Simulation summary

BSiSbN<sub>4</sub> (R3) was studied in N12, where its mean electron effective mass equals 0.79 m_e. CaAuZn<sub>2</sub>Ga (I4mm) was studied in MGGAC, where its computed band gap equals 0.00 eV. Within DFT-PBEsol, Sn<sub>2</sub>Ge<sub>3</sub>C (P3m1) is found to have a volume of 22.3 Å³/atom. BaPt<sub>2</sub>P (I4<sub>1</sub>/amd) was studied in r2SCAN+SOC, where its density of states within about 0.2 eV of the Fermi level equals 0.329 states/eV per atom. Within DFT-r2SCAN, Ti<sub>3</sub>Au<sub>5</sub> (P4/mmm) (applied [001]–[100] shear of +0.75%) is found to have a mean distance to the nearest neighbour of 2.798 Å, a shortest distance from Ti to its first shell of neighbours of 2.792 Å and a longest distance from Ti to its first shell of neighbours of 2.953 Å. LaLuV<sub>2</sub>O<sub>8</sub> (I-4m2) (-2.4% biaxial (100) strain at constant perpendicular cell length) was studied in DFT-PBEsol, where its energy relative to the unstrained cell equals 19.49 meV/atom and its mean in-plane stress, positive in tension equals -9.570 GPa. cobalt digermanide (Cmce) was studied in DFT-PBEsol, where its lattice constant a equals 10.75 Å, its lattice constant b equals 5.589 Å, its lattice constant c equals 5.594 Å, its density equals 8.067 g/cm³ and its mean distance to the nearest neighbour equals 2.441 Å. Experiment gives CoGe2 (face-centered orthorhombic) a density of 7.5 g/cm³. Within DFT-HSE06, Ba<sub>3</sub>ScPt<sub>4</sub> (P4/mmm) is found to have a computed band gap of 0.00 eV. Within rVV10, beta-acetonitrile (C<sub>2</sub>H<sub>3</sub>N) (at 2 GPa) is found to have a computed band gap of 5.72 eV. Within PET-OMat-S (machine-learned potential), SnB2Te4 (I422) (remark: without LO-TO splitting) is found to have a highest zone-center phonon frequency of 627 cm-1. Ru<sub>6</sub>SiSb (P4/mmm) was studied in MACE-MPA-0 (machine-learned potential), where its volume equals 14.5 Å³/atom. SrCaCu2As2 (P-3m1) was studied in DFT-HSE06 (remark: doubtful: it includes the strain energy of another functional's geometry), where its formation energy equals -0.95 eV/atom. InBAs<sub>2</sub> (P3m1) (with the lattice vectors of InBP<sub>2</sub>) was studied in DFT-HSE06, where its computed band gap equals 0.00 eV. Within TASK, Li<sub>2</sub>ZrBr<sub>6</sub> (P-31m) is found to have a computed band gap of 3.65 eV. Within DFT (LDA), C10H10I2CdN6O2 (P-1) is found to have a computed smallest direct gap of 1.620 eV. SrPdNi<sub>4</sub> (P-6m2) was studied in PET-OMat-S (machine-learned potential), where its shear modulus (Hill average) equals 51.51 GPa, its Young's modulus (Hill average) equals 133.5 GPa, its elastic constant C11 equals 157.6 GPa, its elastic constant C12 equals 68.97 GPa, its elastic constant C13 equals 80.98 GPa and its elastic constant C33 equals 216.8 GPa. Ba<sub>3</sub>MnSb<sub>2</sub>O<sub>6</sub> (P-3m1) (at 6 GPa) was studied in DFT-r2SCAN, where its volume equals 16.3 Å³/atom. Within SCAN, K2LaRuO6 (No. 225) is found to have a volume of 15.2 Å³/atom. C<sub>10</sub>H<sub>12</sub>Br<sub>2</sub>CuN<sub>4</sub>O<sub>2</sub> (P-1) was studied in PET-OMat-S+D3(BJ) (machine-learned potential), where its lowest optical phonon at the zone centre (negative if imaginary) equals 11.89 cm⁻¹. V<sub>5</sub>In (Cmmm) was studied in DFT-PBEsol, where its bulk modulus equals 173 GPa. LiGe2P3 (Cm) was studied in PET-OMat-S (machine-learned potential), where its volume equals 20.7 Å³/atom. MoFe2AuN (No. 123) was studied in PET-OMat-S (machine-learned potential), where its formation energy equals -0.07 eV/atom. Within DFT-r2SCAN, ZnGaSnAs<sub>3</sub> (Imm2) is found to have a density of 5.401 g/cm³, a mean distance to the nearest neighbour of 2.486 Å, a lattice constant a of 4.103 Å, a lattice constant b of 4.129 Å, a lattice constant c of 17.37 Å and a mean distance from the As site to its 4 nearest neighbours of 2.518 Å. YAuOTe (Cmme) (with the lattice vectors of YAuOSe) was studied in DFT-HSE06, where its computed band gap equals 0.66 eV.